TiVCrMn (P4mm, tetragonal), (110) facet, 8.2 Å thick film by HSE12s (remark: doubtful: it includes the strain energy of another functional's geometry) -> specific surface energy 2.88 J/m^2